Simulation summary

La6As2P3S in C2/m; GGA-PBEsol; density of states within about 0.4 eV of the Fermi level: 0.229 states/eV per atom
MnAg8 in I4/mmm; BEEF-vdW (remark: doubtful: it includes the strain energy of another functional's geometry); formation energy: 0.13 eV/atom
cubic CdTe; r²SCAN; lattice constant a: 6.558 Å; density: 5.652 g/cm³; mean distance to the nearest neighbour: 2.840 Å; mean distance from Te to its 4 nearest neighbours: 2.840 Å [experiment: a = 6.481 Å (zincblende, 298 K), density = 5.86 g/cm³ (300 K)]
C8 Nb3 Si5 in #156, Ta replacing Nb (TaNb) (site 3 of 3), 16.7% Ta; LDA; density of states within about 0.4 eV of the Fermi level: 0.342 states/eV per atom
Ca2 Ni1 Pd11 Ta2 in #139; GGA-PBEsol; volume: 15.5 Å³/atom
(1 0 0)-oriented Cu2 Zn3 surface in #43, 4.3 Å film; HSEsol; computed band gap: 0.00 eV
In5 Pt1 in #69; r²SCAN; density of states within about 0.4 eV of the Fermi level: 0.226 states/eV per atom
Ca3 Ga3 Ge1 Pd2 in #189; GGA-PBEsol; shear modulus (Hill average): 31.37 GPa; Young's modulus (Hill average): 81.12 GPa; elastic constant C11: 108.6 GPa; elastic constant C12: 49.31 GPa; elastic constant C13: 47.37 GPa; elastic constant C33: 86.48 GPa
Ba7 Bi1 O2 Sb2 in #139, neutral H in an interstitial position (H$_{i}$), 24-atom cell; GGA-PBEsol; density of states within about 0.4 eV of the Fermi level: 0.301 states/eV per atom
Sc5Al3 in P4/mmm, (110) surface, 6.6 Å film; HSE; work function: 3.48 eV
(1 0 0)-oriented Cd1 Hg4 Se3 Te2 surface in #44, 6.7 Å film; r²SCAN; mean distance to the nearest neighbour: 2.671 Å; distance between the film's outermost nuclei: 5.100 Å; shortest distance between two atoms: 2.610 Å
Al2 In2 N8 Sc1 Y3 in #10; GGA-PBEsol; mean distance from Sc to its 6 nearest neighbours: 2.325 Å; mean distance from Al to its 6 nearest neighbours: 2.223 Å